| formula | symmetry | theory | volume per atom [Å³/atom] |
|---|---|---|---|
| Zr4Au4AlGa3 | P-43m | r²SCAN | 20.6 |